Calculated properties

According to SG4, the Ni-Ag-Cu compound NiAgCu6 (space group Pmm2) has an electronic density of states near the Fermi level (within about 0.2 eV) of 0.407 states/eV per atom.
According to EAM (force field), WAl2 (space group P6422) (at 2 GPa) has an atomic volume of 16.2 Å³ per atom.